Formula & Case & Theory & Remark & QTAIM charge of Zr in the presence of the core hole, including the hole's charge [e] \\
\hline
bare, unpassivated (-111) surface of the monoclinic polymorph of ZrO2 & surface Zr atom (bonded to 6 O and H, and to Si of the adsorbate; 1.3 Å below the adsorbate-free surface's top heavy atom) beside reacted Si2H6 (split into SiH3 (on O) and SiH3 (on Zr)), adsorbed at a surface density of 0.75 × 10¹⁴ per cm² & r²SCAN on r²SCAN+rVV10 geometries & other products may be lower; less sure, as electrons probably drifted into a level that the hole pulls down & 2.61 \\